According to PET-OMat-S (machine-learned potential), Pb on the Sn site (next to 1 Ge, 2 Si and 1 Sn) in ordered Sn0.4Ge0.2Si0.4 in P-1 (1 of 12 replaced) has a substitution energy of 0.6 eV.

According to PBEsol+SOC, the intermetallic TaCoNi(100) surface in I4mm (t_film = 4.7 Å) has a density of states within about 0.2 eV of the Fermi level of 1.085 states/eV per atom, a largest spin moment on one atom of 1.089 μB and a largest orbital moment on one atom, in size of 0.102 μB.

According to r²SCAN+D3(BJ), a neutral missing P atom (site 3 of 4) in indium aluminum phosphide InAl6P7 in I-4m2 (28-atom simulation cell, with respect to the elemental phases) has a formation energy of 4.6 eV.

At the DFT (LDA) level, the molybdenum rhenium tin sulfide MoReSn2S8 in P-6m2 shows a density of states within about 0.4 eV of the Fermi level of 0.248 states/eV per atom.

According to MACE-MPA-0 (machine-learned potential), intermetallic Ca3Mg4La in P4/mmm has a bulk modulus of 27 GPa.

According to DFT-HSE06, the cesium potassium platinum oxide CsKPt2O4 in Pm has a density of states within about 0.4 eV of the Fermi level of 0.376 states/eV per atom.

At the DFT-r2SCAN level, a neutral Ti vacancy (15-fold site) in Ti3SnN in Cmcm (30-atom cell, from the pure elements) shows a formation energy of 2.5 eV.

According to r²SCAN+D4, a neutral missing Ag atom in cesium silver fluoride Cs2AgF5 in P4/mmm (cell size N_atoms = 32) (remark: doubtful) has a net spin moment of the cell of 3 μB.

According to PBEsol+DMFT, the (100) surface of Mn2AlSi in I4/mmm (7.5 Å film) has a largest lasting moment of a d shell in the paramagnet of 3.082 μB and a largest instantaneous moment of a d shell of 3.317 μB.

At the DFT-PBEsol level, Ga on the Al site (next to 9 Al and 3 Co) in intermetallic CoCu2Al2 in R3m (1 of 14 replaced) shows a density of states within about 0.4 eV of the Fermi level of 0.636 states/eV per atom, a spin polarisation near the Fermi level of -30.44 %, a net spin moment of the cell of 6.159 μB and a largest spin moment on one atom of 1.007 μB.

According to PBEsol+D3(BJ), zinc germanate in R-3 has a calculated band gap of 2.2 eV. In the lab, it shows a band gap of 4.68 eV.

According to PBEsol+DMFT, the Sb1 Se8 V4(001) surface in F-43m (t_film = 15.3 Å) has a largest lasting moment of a d shell in the paramagnet of 2.435 μB and a largest instantaneous moment of a d shell of 2.756 μB.

According to DFT-PBEsol, a neutral Ta vacancy in AgTaO3 in R-3c (40-atom cell, from the pure elements) has a formation energy of 12.7 eV.

At the DFT-r2SCAN level, the intermetallic Mg5Pt2(001) surface in C2/c (t_film = 11.2 Å) shows a density of states within about 0.2 eV of the Fermi level of 0.381 states/eV per atom.

At the DFT-HSE06 level, a (100)-oriented film of ordered In0.5Ga0.5N (approximately 8 Å in thickness, {11-20}-oriented in the parent hexagonal frame, yttrium in place of the outermost indium) shows a calculated band gap of 2.0 eV.

According to DFT-r2SCAN, La1 O6 Ru1 Sc1 Ti1 in R3 has a density of 5.792 g/cm³, a mean distance to the nearest neighbour of 2.014 Å, a lattice constant a of 5.328 Å, a lattice constant c of 15.00 Å, a mean distance from Ti to its 6 nearest neighbours of 2.012 Å and a mean distance from Ru to its 6 nearest neighbours of 2.138 Å.